| Crystal | Space group | Theory | ΔE relative to P3m1 [meV/atom] |
|---|---|---|---|
| 3C-SiC | F-43m | PET-OMat-S (machine-learned potential) | -4.65 |